{"compound": "zinc sulfide", "space_group": "#156", "system": "Pm_Zn defect, site 1b at 1/3 2/3 0.38", "method": "r2SCAN with HSE06 band edges", "remark": "further charges may be stable", "unpaired electrons outside 4f shells (charge +1)": 0.00, "unpaired electrons outside 4f shells (charge 0)": 1}
{"compound": "alpha-Al2O3", "space_group": "R-3c", "system": "Gd on Al's site", "method": "r2SCAN with HSE06 band edges", "unpaired electrons outside 4f shells (charge +1)": 1, "unpaired electrons outside 4f shells (charge 0)": 0.00}